DFT results

clean 2×1-reconstructed Si(001) surface, band of the umbrella of SiH3 bonded to Si (mixed with the wag of SiH2 bonded to C and Si; one mode per cell) at the reacting site after the step Si2H6(g) → Si2H5* + H* (at the two atoms of one dimer (bare Si and bare C)), slab model with a cell area of 2.4 nm²
functional: rev-vdW-DF2
remark: not checked against measurements; the product may have lower forms
integrated IR absorption intensity per cell, polarised along the surface normal: 0.3 km/mol